Simulation summary

formula, symmetry, system, functional, remark, result
Ga3NAs2, I-4m2, under biaxial strain of +1.5% in the (001) plane, MS-PBEl, -, strain-induced change in total energy 3.309 meV per atom; average in-plane stress (tensile positive) 1.687 GPa
barium bismuth antimonide Ba2BiSb2, Immm, -, GGA-PBEsol, -, density of states N(E) averaged over approximately E_F ± 0.2 eV 0.436 states/eV per atom
barium magnesium tin silicide BaMg4Sn2Si, P4/mmm, in the BaMg4Ge2Si lattice, GGA-PBEsol, without LO-TO splitting, top zone-centre optical mode 316 1/cm
thallium cadmium rhodium chloride TlCdRhCl6, P312, -, SCAN+rVV10, -, hole conductivity effective mass (directional harmonic mean) 2.329 m_0